Computed values

DFT (r2SCAN) predicts that monoclinic nickel monoaluminide (NiAl) (C2/m) has a d_min(Ni–any atom) of 2.439 angstrom.